Formula; System; Theory; Remark; Core-level Hf 4f7/2 binding-energy shift (relative to the substrate's own line) [eV]
pristine (1̄11) facet of m-HfO₂; "surface Hf atom (bonded to 6 O, and to Br of the adsorbate; 1.3 Å below the adsorbate-free surface's top heavy atom) beside reacted HBr (split into Br (on Hf) and H (on O)), coverage 0.76 × 10¹⁴ cm⁻²"; PBEsol ΔSCF on r2SCAN+rVV10 geometries; "its lab check passed, but had no case like this; other products may be lower; less sure for a transition metal in a compound"; 0.07